Calculations on VMn3C (P4/mmm, no. 123) with r²SCAN yield a formation energy of -0.2 eV/atom. With r²SCAN+rVV10, we obtain for La2Yb2Te5 (Pnma, no. 62) a formation energy of -1.8 eV/atom. Calculations on eskolaite (chromium sesquioxide) with r²SCAN yield a formation energy of -2.4 eV/atom. When it is measured, the formation enthalpy is -1130.4 kJ/mol (rhombohedral, 298 K). Calculations on BaZnSb2Te5 (Cmcm, no. 63) with HSEsol yield a formation energy of -0.5 eV/atom. Calculations on BaInReO6 (P-6c2, no. 188) with r²SCANh yield a formation energy of -2.1 eV/atom. Calculations on FeCoIrPt (P4/mmm, no. 123) with r²SCAN yield a formation energy of -0.2 eV/atom. With r²SCAN+rVV10, we obtain for PtAu2O5 (P-1, no. 2) a formation energy of -0.3 eV/atom. With r²SCAN+rVV10, we obtain for Bi2Ga4O8(O2) (Pnma, no. 62) a formation energy of -1.7 eV/atom. Calculations on Li2C2O4·8H2O (P-1, no. 2) with r²SCAN+rVV10 yield a formation energy of -1.2 eV/atom. With r²SCAN+rVV10, we obtain for Hf3P4 (P6_3mc, no. 186) a formation energy of -1.1 eV/atom. With r²SCAN+U, we obtain for RbCuO (Cmcm, no. 63) (non-spin-polarized) a formation energy of -1.1 eV/atom. Calculations on beryllium molybdate (BeMoO4) (P-3, no. 147) (non-spin-polarized) with r²SCAN+rVV10 yield a formation energy of -2.3 eV/atom. With r²SCAN+rVV10, we obtain for Ag3InGeO5 (P21/m) a formation energy of -1.1 eV/atom. With r²SCAN+rVV10, we obtain for discandium trisulfide (Sc2S3) (R-3m, no. 166) (non-spin-polarized) a formation energy of -2.1 eV/atom. Experimentally, Sc2S3 (Fddd) has a formation enthalpy of -1171.5 kJ/mol (298 K). Calculations on Li3Be2(PO4)F4 (R3, no. 146) with r²SCAN yield a formation energy of -3.0 eV/atom. With r²SCAN, we obtain for SrLa2CuO5 (Pnma, no. 62) a formation energy of -2.8 eV/atom. Calculations on Fe3Rh (Fm-3m, no. 225) with r²SCAN yield a formation energy of -0.1 eV/atom. Calculations on Al2IrO6 (P4_2/mnm, no. 136) with r²SCAN yield a formation energy of -2.1 eV/atom. Calculations on ZrRuP2 (C2/m, no. 12) with r²SCAN+rVV10 yield a formation energy of -0.9 eV/atom. Calculations on BiSeO2 (P-1, no. 2) with r²SCAN+rVV10 yield a formation energy of -1.0 eV/atom. Calculations on Mo2OBr2Cl4 (P-1, no. 2) with r²SCAN+rVV10 yield a formation energy of -1.2 eV/atom. Calculations on AgAlTi2O6 (R-3, no. 148) with r²SCAN yield a formation energy of -2.8 eV/atom. Calculations on ScZr2O3 (P-62m, no. 189) with r²SCAN yield a formation energy of -2.9 eV/atom. With r²SCAN, we obtain for Sr5P2O2 (Cmcm) a formation energy of -2.0 eV/atom. With r²SCAN, we obtain for TbY7H16 (Fm-3m, no. 225) a formation energy of -0.8 eV/atom. Calculations on HfSn2 (P4/mmm) with r²SCAN yield a formation energy of -0.2 eV/atom. With r²SCAN+rVV10, we obtain for AuCrSnTe5 (P2/m, no. 10) a formation energy of -0.2 eV/atom. Calculations on LaAlZrO5 (Pbam) with r²SCAN yield a formation energy of -3.5 eV/atom. Calculations on Au2GeP2 (I41md) with r²SCAN yield a formation energy of -0.1 eV/atom. With r²SCAN, we obtain for K2Na3B3 (P-1, no. 2) a formation energy of 0.0 eV/atom. Calculations on Ni2InGaO5 (C2/m, no. 12) with r²SCAN+U yield a formation energy of -1.7 eV/atom. Calculations on Lu3CuO5 (P6_3/mcm, no. 193) with r²SCAN yield a formation energy of -3.0 eV/atom.